Simulation summary

crystal; space group; method; solar absorptance α_s (flat surface) [%]; Q_LSP (−ε′/ε″) at 633 nm; reflectance (633 nm) [%]; light transmittance τ_v of a layer of thickness 10 nm under daylight illumination [%]; reflectance difference between polarizations at 633 nm [points]
Nb5Se4; I4/m; r2SCAN+rVV10; 44; 0.00; 52; 26; 7